1. Al2GaPt9 in P4/mmm, #123: r2SCAN real part of the dielectric constant at a wavelength of 633 nm 15, imaginary part of the dielectric constant at a wavelength of 633 nm 41